DFT results

A surface Co atom (bonded to 9 Co, and to C of the adsorbate; 0.2 Å above the adsorbate-free surface's top heavy atom; one of 3 alike) beside intact adsorbed tricarbonyl(1,3-cyclohexadiene)ruthenium on bare (0001)-oriented cobalt surface (θ = 1.19 nm⁻²) was studied in PBEsol ΔSCF on r2SCAN+rVV10 geometries (remark: its lab check passed, but had no case like this; its calibration, in a metal, may not carry over; about the mean of a spin-split line), where its binding energy of the Co 2p3/2 photoemission line (zero at the Fermi level, calibrated using one measured line) equals 778.26 eV.